Calculated properties

In₄As₃Sb (I4̄2m) by HSE06 hybrid DFT => calculated largest spacing between adjacent energy levels near the Fermi level 0.236 eV, calculated energy gap between occupied and unoccupied states 0.236 eV